First-principles data

| Crystal | Space group | Theory | Result |
|---|---|---|---|
| CaGe2O5 | P-1 | PBEsol | hole mass (harmonic mean over directions) 2.711 m_e |
| SrCu2SiS4 | P-42c | r2SCAN | hole mass (harmonic mean over directions) 1.558 m_e |
| Ca4P2HBr | R-3m, no. 166 | PBEsol | hole mass (harmonic mean over directions) 0.822 m_e; shear modulus (Hill average) 20.76 GPa; Young's modulus (Hill average) 51.76 GPa; elastic constant C11 76.11 GPa; elastic constant C12 28.81 GPa |
| lanthanum copper oxytelluride | P4/nmm, no. 129 | SCAN+rVV10 | hole mass (harmonic mean over directions) 0.455 m_e |